Crystal & Symmetry & System & Functional & Remark & Result \\
\hline
PbSn & R$\bar{3}$m, No. 166 & started as R3m & WC & - & energy difference ΔE with respect to the P4/mmm phase -6.14 meV atom⁻¹ \\
InGaPAs & P3m1, No. 156 & at 2 GPa & GGA-PBE & doubtful: the gap is so narrow that the bands may be crossed or inverted & computed minimum direct energy gap 0.028 eV \\